monoclinic hafnium oxide in P2₁/c, No. 14, Sr(Hf)-Nb(Hf) pair, charge 0, spin 1/2, about C1 symmetry, nucleus: Sr with 7 O at 2.33 to 2.47 Å, part of the defect, 2.37 Å from the atom with the most spin by HSE06 (remark: this charge is never the stable one) -> N↑ − N↓ in the atom's Voronoi cell 0.017 electrons, s contribution to the site's PAW-sphere spin magnetisation 0.007 electrons, site-projected net spin of p character (PAW sphere) 0.010 electrons, d contribution to the site's PAW-sphere spin magnetisation 0.009 electrons, f-electron spin density integrated over the atomic PAW sphere 0.002 electrons
hexagonal lanthanum oxide, V(La)-Hf(La) pair, charge +1, spin 1/2, about C1 symmetry, nucleus: La with 7 O at 2.28 to 2.80 Å, 4.0 Å from the atom with the most spin by HSE06 (remark: a lower, rearranged state exists) -> N↑ − N↓ in the atom's Voronoi cell -0.001 electrons, d contribution to the site's PAW-sphere spin magnetisation -0.001 electrons
β-silicon carbide, point defect Fe(Si), 3C polytype, charge -1, spin 5/2, about Td symmetry, nucleus: Si with 4 C at 1.88 to 1.89 Å, 4.35 Å from the atom with the most spin, mean of 6 alike by HSE06 -> N↑ − N↓ in the atom's Voronoi cell 0.000 electrons
ordered Hf₀.₅Zr₀.₅O₂ in Pc, No. 7, V(Hf)-W(Hf) pair, polar orthorhombic phase, Hf and Zr in alternate (001) planes, charge -3, spin 1/2, about C1 symmetry, nucleus: W with 7 O at 1.82 to 2.32 Å, part of the defect and with the most spin by DD-PBE0 on HSE06 geometries -> N↑ − N↓ in the atom's Voronoi cell 0.731 electrons
silicon-I, Se(Si)-Pt(Si) pair, charge +1, spin 1/2, about C1 symmetry, nucleus: Si with 4 Si at 2.35 to 2.38 Å, 3.85 Å from the atom with the most spin by DD-PBE0 on HSE06 geometries (remark: sensitive to the k-mesh) -> N↑ − N↓ in the atom's Voronoi cell 0.037 electrons
zinc-blende gallium arsenide, Hᵢ-Mg(Ga) pair, charge -1, spin 1/2, about Cs symmetry, nucleus: Ga with 4 As at 2.44 to 2.46 Å, 7.95 Å from the atom with the most spin by HSE06 (remark: this charge is never the stable one; not fully relaxed) -> N↑ − N↓ in the atom's Voronoi cell 0.030 electrons, s contribution to the site's PAW-sphere spin magnetisation 0.011 electrons, site-projected net spin of p character (PAW sphere) 0.011 electrons, d contribution to the site's PAW-sphere spin magnetisation 0.003 electrons
zinc-blende GaP in F-43m, Nb on Ga's site, charge +1, spin 1/2, about D2d symmetry, nucleus: Nb with 4 P at 2.42 Å, part of the defect and with the most spin by r2SCAN on HSE06 geometries -> N↑ − N↓ in the atom's Voronoi cell 0.792 electrons
monoclinic ZrO2 in P21/c, Hf on Zr's site next to Nb on Zr's site, charge -1, spin 1, about C1 symmetry, nucleus: Zr with 7 O at 2.07 to 2.26 Å, 3.43 Å from the atom with the most spin by DD-PBE0 on HSE06 geometries -> N↑ − N↓ in the atom's Voronoi cell 0.010 electrons
diamond-cubic germanium in Fd3̄m, No. 227, point defect Co(Ge), at the measured lattice, charge -2, spin 3/2, about Td symmetry, nucleus: Ge with 4 Ge at 2.44 to 2.46 Å, 10.11 Å from the atom with the most spin, mean of 12 alike by r2SCAN on HSE06 geometries -> N↑ − N↓ in the atom's Voronoi cell 0.006 electrons